Calculated properties

* (102)-oriented Ba3Fe2TiO8 surface [P4/mmm, tetragonal]: r2SCAN+U surface energy γ 0.91 J/m²
* (01-12)-oriented Ga15PbSnSb15 surface [R3m, rhombohedral]: r2SCAN+rVV10 surface energy γ 0.81 J/m²
* (001)-oriented Nb2Se surface [P4/nmm, tetragonal]: r2SCAN meta-GGA surface energy γ 0.08 J/m²
* (111)-oriented zinc-blende InN surface: r2SCAN meta-GGA surface energy γ 2.16 J/m²
* (211)-oriented Li3La3Sb4 surface [I-43d, cubic]: r2SCAN meta-GGA surface energy γ 0.53 J/m²
* CsLaCu2OI4 [P2/m], (001) surface: DFT (PBEsol) surface energy γ 0.03 J/m²
* (11-20)-oriented BeWN2 surface [R3m, rhombohedral]: r2SCAN meta-GGA surface energy γ 3.14 J/m²
* (111)-oriented Tl2Pt2O7 surface [Fd-3m, cubic]: r2SCAN meta-GGA (remark: may be polar) surface energy γ 1.56 J/m²
* (210)-oriented PbSn2O6 surface [P4_2/mnm, tetragonal]: r2SCAN meta-GGA surface energy γ 1.36 J/m²
* (211)-oriented Mo2FeB2 surface [P4/mbm, tetragonal]: r2SCAN meta-GGA surface energy γ 3.14 J/m²
* Y7CdGa16 [Amm2], (100) surface: r2SCAN meta-GGA surface energy γ 1.32 J/m²
* (11-20)-oriented Ni2AlSi surface [P6_3/mmc, hexagonal], spin polarization neglected: r2SCAN meta-GGA surface energy γ 1.97 J/m²
* (221)-oriented TiMnFe2Ni4Sb4 surface [P-42m, tetragonal]: r2SCAN meta-GGA surface energy γ 1.42 J/m²
* (10-11)-oriented Ag2Nb2O7 surface [R3m, rhombohedral]: r2SCAN meta-GGA (remark: perhaps lowered by a distortion) surface energy γ 0.58 J/m²
* Ba2AlNbO6 [Pmc21], (110) surface: r2SCAN meta-GGA (remark: perhaps lowered by a distortion) surface energy γ 0.80 J/m²
* (101)-oriented SrAg2V4O12 surface [P4/nbm, tetragonal]: r2SCAN meta-GGA (remark: perhaps lowered by a distortion) surface energy γ 0.58 J/m²
* (110)-oriented Pd6PtAu2Hg9 surface [Cmmm, orthorhombic]: r2SCAN meta-GGA surface energy γ 0.76 J/m²
* (001)-oriented Li2Hg3Cd6GeTe4Se8 surface [P222, orthorhombic]: r2SCAN+rVV10 surface energy γ 0.35 J/m²
* (102)-oriented MoTeO6 surface [P2_1, monoclinic]: r2SCAN+U surface energy γ 0.84 J/m²
* Zr3Al [I4/mmm], (100) surface: r2SCAN meta-GGA surface energy γ 1.69 J/m²
* (011)-oriented Ca18Mg5PtO24 surface [P-1, triclinic]: r2SCAN meta-GGA surface energy γ 1.11 J/m²
* (310)-oriented Ba4Pt2Bi surface [I-42d, tetragonal]: r2SCAN+rVV10 (remark: perhaps lowered by a distortion) surface energy γ 0.56 J/m²
* (20-21)-oriented TiVMo surface [P3m1, trigonal]: r2SCAN meta-GGA surface energy γ 2.48 J/m²
* Li3Ti3Ta5Ir8Si8 [R3m], (20-25) surface: r2SCAN meta-GGA (remark: may be polar) surface energy γ 2.38 J/m²